DFT results

compound & symmetry & method & result \\
\hline
Ca4FeGa3O10 & P21/c & r²SCAN+U & electron occupation of the 2p subshell per oxygen atom 5.2; centre of gravity of the occupied O 2p states with respect to the top of the valence band -2.49 eV \\
AgSr$_2$ & Pnma & r2SCAN meta-GGA & electron occupation of the 4d subshell per silver atom 9.9; centroid of the occupied Ag 4d PDOS (E$_F$ = 0) -4.95 eV \\
BiMg$_5$Y$_6$ & Immm & r2SCAN meta-GGA & electron occupation of the 4d subshell per yttrium atom 2.4; centroid of the occupied Y 4d PDOS (E$_F$ = 0) -1.26 eV; electron occupation of the 6s subshell per bismuth atom 1.6; centroid of the occupied Bi 6s PDOS (E$_F$ = 0) -11.51 eV; electron occupation of the 6p subshell per bismuth atom 3.9; centroid of the occupied Bi 6p PDOS (E$_F$ = 0) -3.17 eV \\
Rh$_2$InBa$_3$O$_9$ & P6$_3$/mmc & r2SCAN meta-GGA & electron occupation of the 5p subshell per barium atom 5.9; centre of gravity of the occupied Ba 5p states with respect to the top of the valence band -11.42 eV; electron occupation of the 5s subshell per indium atom 0.5; centre of gravity of the occupied In 5s states with respect to the top of the valence band -6.63 eV; electron occupation of the 5p subshell per indium atom 0.7; centre of gravity of the occupied In 5p states with respect to the top of the valence band -4.50 eV \\
Zn$_2$Au$_3$Cu$_3$ & Immm & r2SCAN meta-GGA & electron occupation of the 3d subshell per copper atom 9.8; centroid of the occupied Cu 3d PDOS (E$_F$ = 0) -2.73 eV; electron occupation of the 5d subshell per gold atom 9.7; centroid of the occupied Au 5d PDOS (E$_F$ = 0) -5.17 eV; electron occupation of the 3d subshell per zinc atom 10; centroid of the occupied Zn 3d PDOS (E$_F$ = 0) -7.93 eV \\
Ag$_2$CeLaO$_2$Se$_2$ & P4mm & r2SCAN meta-GGA & electron occupation of the 5d subshell per cerium atom 1.2; centre of gravity of the occupied Ce 5d states with respect to the top of the valence band -4.85 eV; electron occupation of the 4f subshell per cerium atom 1.2; centre of gravity of the occupied Ce 4f states with respect to the top of the valence band -0.46 eV; electron occupation of the 2p subshell per oxygen atom 4.7; centre of gravity of the occupied O 2p states with respect to the top of the valence band -4.59 eV \\
Li$_2$PbO$_6$H$_6$ & P2$_1$/c & r2SCAN meta-GGA & electron occupation of the 6s subshell per lead atom 0.9; centre of gravity of the occupied Pb 6s states with respect to the top of the valence band -6.84 eV; electron occupation of the 6p subshell per lead atom 1.0; centre of gravity of the occupied Pb 6p states with respect to the top of the valence band -3.26 eV; electron occupation of the 2p subshell per oxygen atom 5.0; centre of gravity of the occupied O 2p states with respect to the top of the valence band -1.91 eV \\
ordered Hf$_{0.75}$Zr$_{0.25}$As$_{0.5}$P$_{0.5}$ & P3m1 & r2SCAN meta-GGA & electron occupation of the 5d subshell per hafnium atom 3.1; electron occupation of the 4d subshell per zirconium atom 3.1; centroid of the occupied Zr 4d PDOS (E$_F$ = 0) -3.15 eV; electron occupation of the 4s subshell per arsenic atom 1.5; centroid of the occupied As 4s PDOS (E$_F$ = 0) -11.56 eV; electron occupation of the 4p subshell per arsenic atom 3.8 \\
PtIr$_7$ & Fm$\bar{3}$m & r2SCAN meta-GGA & electron occupation of the 5d subshell per iridium atom 7.8; centroid of the occupied Ir 5d PDOS (E$_F$ = 0) -3.89 eV; electron occupation of the 5d subshell per platinum atom 8.7; centroid of the occupied Pt 5d PDOS (E$_F$ = 0) -4.75 eV \\
Cu$_{11}$Ba$_4$Te$_8$S$_2$ & Pm & r2SCAN meta-GGA & electron occupation of the 5p subshell per barium atom 6.0; centroid of the occupied Ba 5p PDOS (E$_F$ = 0) -13.50 eV; electron occupation of the 3d subshell per copper atom 9.8; centroid of the occupied Cu 3d PDOS (E$_F$ = 0) -2.59 eV; electron occupation of the 5s subshell per tellurium atom 1.8; centroid of the occupied Te 5s PDOS (E$_F$ = 0) -11.55 eV \\
Ga$_3$Ir$_4$Zr & P4/mmm & r2SCAN meta-GGA & electron occupation of the 4p subshell per gallium atom 2.2; centroid of the occupied Ga 4p PDOS (E$_F$ = 0) -4.83 eV \\
PtCo$_5$ & Amm2 & r2SCAN meta-GGA & electron occupation of the 3d subshell per cobalt atom 7.7; centroid of the occupied Co 3d PDOS (E$_F$ = 0) -2.72 eV; electron occupation of the 5d subshell per platinum atom 9.0; centroid of the occupied Pt 5d PDOS (E$_F$ = 0) -4.32 eV \\
HfCu$_2$Te$_2$Se & C2/m & r2SCAN meta-GGA & electron occupation of the 3d subshell per copper atom 9.8; centre of gravity of the occupied Cu 3d states with respect to the top of the valence band -2.93 eV; electron occupation of the 5d subshell per hafnium atom 2.9; electron occupation of the 5s subshell per tellurium atom 1.8; centre of gravity of the occupied Te 5s states with respect to the top of the valence band -11.91 eV; electron occupation of the 5p subshell per tellurium atom 4.5 \\
SbTe$_3$ & Pmmm & r²SCAN+rVV10 & electron occupation of the 5p subshell per tellurium atom 4.0; centroid of the occupied Te 5p PDOS (E$_F$ = 0) -3.16 eV \\
Hf$_2$Sr$_2$BaO$_7$ & I4/mmm & r2SCAN meta-GGA & electron occupation of the 5p subshell per barium atom 5.9; centre of gravity of the occupied Ba 5p states with respect to the top of the valence band -10.70 eV; electron occupation of the 5d subshell per hafnium atom 1.8; centre of gravity of the occupied Hf 5d states with respect to the top of the valence band -2.81 eV; electron occupation of the 2p subshell per oxygen atom 5.1; centre of gravity of the occupied O 2p states with respect to the top of the valence band -1.67 eV \\
Ti6RuSi2 & P-62m & r2SCAN meta-GGA & electron occupation of the 3d subshell per titanium atom 2.9; centroid of the occupied Ti 3d PDOS (E$_F$ = 0) -1.56 eV; electron occupation of the 4d subshell per ruthenium atom 7.4; centroid of the occupied Ru 4d PDOS (E$_F$ = 0) -2.94 eV; electron occupation of the 3p subshell per silicon atom 3.2; centroid of the occupied Si 3p PDOS (E$_F$ = 0) -3.12 eV \\
NiUB$_4$ & I4/mmm & r2SCAN meta-GGA & electron occupation of the 2p subshell per boron atom 2.4; centroid of the occupied B 2p PDOS (E$_F$ = 0) -4.86 eV \\
GaAu$_8$ & Immm & r2SCAN meta-GGA & electron occupation of the 5d subshell per gold atom 9.7; centroid of the occupied Au 5d PDOS (E$_F$ = 0) -4.52 eV; electron occupation of the 4s subshell per gallium atom 1.5; centroid of the occupied Ga 4s PDOS (E$_F$ = 0) -6.55 eV; electron occupation of the 4p subshell per gallium atom 2.4; centroid of the occupied Ga 4p PDOS (E$_F$ = 0) -4.48 eV \\
MgZnTe2 & Pmc21 & r²SCAN+rVV10 & electron occupation of the 3d subshell per zinc atom 10; centre of gravity of the occupied Zn 3d states with respect to the top of the valence band -6.56 eV; electron occupation of the 5s subshell per tellurium atom 1.9; centre of gravity of the occupied Te 5s states with respect to the top of the valence band -10.58 eV; electron occupation of the 5p subshell per tellurium atom 5.2; centre of gravity of the occupied Te 5p states with respect to the top of the valence band -1.92 eV \\
SnY$_2$Rb$_2$S$_6$ & C2/m & r²SCAN+rVV10 & electron occupation of the 4p subshell per rubidium atom 6.0; centre of gravity of the occupied Rb 4p states with respect to the top of the valence band -10.02 eV; electron occupation of the 4d subshell per yttrium atom 1.7; electron occupation of the 5s subshell per tin atom 1.1; centre of gravity of the occupied Sn 5s states with respect to the top of the valence band -7.24 eV; electron occupation of the 5p subshell per tin atom 1.9 \\
C$_9$H$_{12}$N$_2$O$_3$ & P$\bar{1}$ & r²SCAN+rVV10 & electron occupation of the 2p subshell per carbon atom 2.7; centre of gravity of the occupied C 2p states with respect to the top of the valence band -4.64 eV; electron occupation of the 1s subshell per hydrogen atom 0.8; centre of gravity of the occupied H 1s states with respect to the top of the valence band -5.29 eV; electron occupation of the 2p subshell per oxygen atom 4.5; centre of gravity of the occupied O 2p states with respect to the top of the valence band -3.55 eV \\
Co$_3$Mn & Pmmn & r2SCAN meta-GGA & electron occupation of the 3d subshell per manganese atom 5.8; centroid of the occupied Mn 3d PDOS (E$_F$ = 0) -2.28 eV; electron occupation of the 3d subshell per cobalt atom 7.8; centroid of the occupied Co 3d PDOS (E$_F$ = 0) -2.66 eV \\
V4O5F7 & P1 & r²SCAN+U & electron occupation of the 3d subshell per vanadium atom 2.8; centre of gravity of the occupied V 3d states with respect to the top of the valence band -3.77 eV; electron occupation of the 2p subshell per oxygen atom 4.6; centre of gravity of the occupied O 2p states with respect to the top of the valence band -3.54 eV; electron occupation of the 2p subshell per fluorine atom 5.6; centre of gravity of the occupied F 2p states with respect to the top of the valence band -4.44 eV \\
VZnTeO$_6$ & C2/c & r2SCAN meta-GGA & electron occupation of the 3d subshell per zinc atom 9.9; centre of gravity of the occupied Zn 3d states with respect to the top of the valence band -5.61 eV; electron occupation of the 3d subshell per vanadium atom 2.9; centre of gravity of the occupied V 3d states with respect to the top of the valence band -3.58 eV; electron occupation of the 5s subshell per tellurium atom 0.7; centre of gravity of the occupied Te 5s states with respect to the top of the valence band -10.82 eV \\
LaGe$_3$N$_5$ & P2$_1$2$_1$2$_1$ & r2SCAN meta-GGA & electron occupation of the 4p subshell per germanium atom 1.2; centre of gravity of the occupied Ge 4p states with respect to the top of the valence band -4.20 eV; electron occupation of the 2p subshell per nitrogen atom 4.3; centre of gravity of the occupied N 2p states with respect to the top of the valence band -2.59 eV \\
Ca$_2$Mn(AsO$_4$)$_2$·2H$_2$O & P2$_1$/c & r²SCAN+U & electron occupation of the 4p subshell per arsenic atom 1.2; centre of gravity of the occupied As 4p states with respect to the top of the valence band -5.65 eV; electron occupation of the 2p subshell per oxygen atom 5.1; centre of gravity of the occupied O 2p states with respect to the top of the valence band -3.78 eV \\
C$_{12}$H$_{36}$GaI$_3$O$_6$S$_6$ & R$\bar{3}$ & r²SCAN+rVV10 & electron occupation of the 2p subshell per carbon atom 3.4; centre of gravity of the occupied C 2p states with respect to the top of the valence band -5.73 eV; electron occupation of the 2p subshell per oxygen atom 4.8; centre of gravity of the occupied O 2p states with respect to the top of the valence band -4.34 eV; electron occupation of the 3p subshell per sulfur atom 2.7; centre of gravity of the occupied S 3p states with respect to the top of the valence band -5.25 eV \\
Pd2ZnIn & P4/mmm & r2SCAN meta-GGA & electron occupation of the 4d subshell per palladium atom 9.5; centroid of the occupied Pd 4d PDOS (E$_F$ = 0) -3.28 eV; electron occupation of the 3d subshell per zinc atom 10; centroid of the occupied Zn 3d PDOS (E$_F$ = 0) -7.45 eV; electron occupation of the 5s subshell per indium atom 1.0; centroid of the occupied In 5s PDOS (E$_F$ = 0) -6.76 eV \\
WCdRa$_2$O$_6$ & Fm$\bar{3}$m & r2SCAN meta-GGA & electron occupation of the 4d subshell per cadmium atom 10; centre of gravity of the occupied Cd 4d states with respect to the top of the valence band -6.38 eV; electron occupation of the 5d subshell per tungsten atom 3.1; centre of gravity of the occupied W 5d states with respect to the top of the valence band -3.74 eV; electron occupation of the 2p subshell per oxygen atom 5.1; centre of gravity of the occupied O 2p states with respect to the top of the valence band -1.80 eV \\
C$_{20}$H$_{17}$N$_3$O$_3$ & P1 & r²SCAN+rVV10 & electron occupation of the 2p subshell per carbon atom 2.8; centre of gravity of the occupied C 2p states with respect to the top of the valence band -4.67 eV; electron occupation of the 1s subshell per hydrogen atom 0.7; centre of gravity of the occupied H 1s states with respect to the top of the valence band -5.68 eV; electron occupation of the 2p subshell per oxygen atom 4.5; centre of gravity of the occupied O 2p states with respect to the top of the valence band -2.85 eV \\
SnKCsSeS$_2$ & C2/m & r²SCAN+rVV10 & electron occupation of the 5p subshell per cesium atom 6.0; centre of gravity of the occupied Cs 5p states with respect to the top of the valence band -7.50 eV; electron occupation of the 3p subshell per potassium atom 6.0; centre of gravity of the occupied K 3p states with respect to the top of the valence band -12.88 eV; electron occupation of the 5s subshell per tin atom 1.2; centre of gravity of the occupied Sn 5s states with respect to the top of the valence band -7.81 eV \\
InScMnSe$_3$ & Cmcm & r²SCAN+rVV10 & electron occupation of the 3d subshell per manganese atom 5.4; centre of gravity of the occupied Mn 3d states with respect to the top of the valence band -3.08 eV; electron occupation of the 3d subshell per scandium atom 1.7; electron occupation of the 5s subshell per indium atom 1.9; centre of gravity of the occupied In 5s states with respect to the top of the valence band -3.32 eV; electron occupation of the 5p subshell per indium atom 1.0 \\